Calculated properties

crystal, symmetry, method, estimated Eu²⁺ Stokes shift [eV], estimated spectral width of the luminescence band of divalent europium at room temperature [meV]
SrCa2(OH)F5, R-3m, an estimate of Eu²⁺'s light (r2SCAN+U ΔSCF and a learned potential's force constants), 0.76, 362